Computed values

* orthorhombic AgCu<sub>3</sub>Sr<sub>2</sub>Te<sub>4</sub> [C222, #21]: HSE06 average volume per atom 26 Å^3/atom
* tetragonal In<sub>2</sub>AuAgSe<sub>4</sub> [I-4, #82]: r2SCAN computed band gap E<sub>g</sub> 0.0 eV